{"compound": "Co2NbTaSi2", "space_group": "P-4m2, No. 115", "system": "under biaxial strain of +0.75% in the (001) plane", "method": "r²SCAN", "remark": "without LO-TO splitting", "top zone-centre optical mode [1/cm]": 386}
{"compound": "Hf2PbC", "space_group": "P63/mmc", "system": "+1.5% biaxial strain in the (0001) plane", "method": "GGA-PBEsol", "N(E) within ~0.2 eV of EF [states/eV per atom]": 0.380, "strain energy [meV/atom]": 6.900, "direction-averaged in-plane stress σip (positive for tension) [GPa]": 4.194}
{"compound": "Zn3SiGe2P6", "space_group": "C2, No. 5", "method": "HSE", "ρ_calc [g/cm3]": 3.898, "mean NN distance [Å]": 2.318, "unit-cell parameter a [Å]": 12.26, "b [Å]": 5.347, "lattice parameter c [Å]": 7.683, "conventional unit-cell parameter β [°]": 110.0}
{"compound": "PdBaP", "space_group": "P63/mmc, No. 194", "method": "HSE", "ΔHf [eV per atom]": -1.1}
{"compound": "Sn2Ag", "space_group": "Fm-3m, No. 225", "system": "under biaxial strain of +1.6% in the (111) plane", "method": "HSEsol", "remark": "without LO-TO splitting", "top zone-centre optical mode [1/cm]": 130}
{"compound": "AlGa5As4N2", "space_group": "P3m1, No. 156", "method": "GGA-PBEsol", "frequency of the lowest Γ-point optical mode (negative values denote imaginary frequencies) [1/cm]": 39.45}
{"compound": "VZrB4", "space_group": "P6/mmm, No. 191", "system": "at the lattice parameters of TaVB4", "method": "AM05", "N(E) within ~0.2 eV of EF [states/eV per atom]": 0.284}
{"compound": "Sc3InY2N6", "space_group": "P3m1", "method": "GGA-PBEsol", "average electron effective mass [m0]": 0.31}
{"compound": "La3O4At", "space_group": "P4/mmm, No. 123", "method": "SG4", "cell volume per atom [Å3/atom]": 21}
{"compound": "CoMg5", "space_group": "P4/mmm, No. 123", "method": "LDA", "frequency of the lowest Γ-point optical mode (negative values denote imaginary frequencies) [1/cm]": 89.71}
{"compound": "BeMgGe2P4", "space_group": "I-4, No. 82", "system": "ε_biax = +2% in the (110) plane, all other strains zero", "method": "MS0", "computed band-gap energy [eV]": 1.6}
{"compound": "TaZr2", "space_group": "Cmmm", "system": "on the lattice of TaNb2", "method": "v2-sregTM", "N(E) within ~0.2 eV of EF [states/eV per atom]": 1.503}